Computed values

Calculations on an O vacancy with added F near the interface of SiO2 on Si(001) (model 3) (0.3 Å into the Si from interface 1) with TASK (remark: one site in one model; shallow levels aren't counted) yield a preferred charge state for a Fermi level at the Si valence-band edge of 1 e and a defect charge state with the Fermi level at the Si conduction band edge of -1 e.

Calculations on a Si vacancy near the interface of Si4O5N2 on Si(001) (0.6 Å into the Si from interface 2, at a site bonded to 2 O + 2 Si) with HSE06 (remark: one site in one model; shallow levels aren't counted; a nearby site is lower; a lower state of another sort isn't counted; the defect moves or rebonds away from this site; includes a wider rearrangement of the stack; its rebonding leaves an atom further out short of a bond) yield a preferred charge state for a Fermi level at the Si valence-band edge of 0.00 e.

With HISS, we obtain for interstitial H near the interface of Hf0.5Zr0.5O2/SiO2 on Si(001) (0.7 Å into the amorphous SiO2 from interface 1, the upper (001) face of Si against SiO2, bonded to 2 Si at charge +1, bonded to 1 Si at charge -1) (remark: one site in one model; shallow levels aren't counted; its rebonding leaves an atom further out short of a bond; its depth differs with its charge) a preferred charge state for a Fermi level at the Si valence-band edge of 1 e and a defect charge state with the Fermi level at the Si conduction band edge of -1 e.

Calculations on missing N atom near the interface of a Si3N4 film on Si(001) (3.7 Å into the a-Si3N4 from interface 1) with HSE06 (remark: one site in one model; shallow levels aren't counted) yield a preferred charge state for a Fermi level at the Si valence-band edge of 1 e and a defect charge state with the Fermi level at the Si conduction band edge of -1 e.